[PBE+U] V4Cr2O9F3 (Amm2): unit cell dimension a = 9.179 Å, lattice constant b = 6.315 Å, cell length c = 6.727 Å